Computed values

perovskite BaTiO3 supercell of 8 formula units with 2 Ba replaced by Gd and another 1 Ba removed, lowest-energy configuration found, relaxed to zero stress, space group P4mm / r²SCAN+rVV10 (remark: not checked against measurements; functionals give different forms of the perovskite cell) / effective coordination number of Gd: 7.7 / maximum Gd displacement from the ideal position: 0.82 angstrom / average Ti bond length: 1.913 angstrom / shortest Ti bond length: 1.790 angstrom / effective coordination number of Ti: 4.8 / maximum Ti displacement from the ideal position: 0.34 angstrom
tetragonal P42/nmc Hf0.5Zr0.5O2 with Gd substituting 12.5% of the cation sites and F substituting 6.25% of the anion sites, cell and ions relaxed to zero stress, single Hf14Zr14Gd4O60F4 SQS cell / r²SCAN+rVV10 / effective coordination number of Gd: 7.6 / average bond length of Gd: 2.340 angstrom / effective coordination number of Hf: 6.6 / average bond length of Hf: 2.135 angstrom / effective coordination number of Zr: 6.9 / average bond length of Zr: 2.160 angstrom